Computed values

[rev-vdW-DF2] Ti3Bi [P6_3/mmc, hexagonal]: density of states within about 0.2 eV of the Fermi level = 1.513 states/eV per atom
[DFT (PBE)] ScCrH2 [Pmmm, orthorhombic], +1% uniaxial strain along [001]: density of states within about 0.2 eV of the Fermi level = 0.417 states/eV per atom, mean Fermi velocity = 3.218 10⁵ m/s, spin polarisation near the Fermi level = -11.62 %, largest spin moment on one atom = 1.789 μB